Calculated properties

Ga2BAl3N6 (space group P31m)
functional: DFT-LDA
me*: 0.31 m_e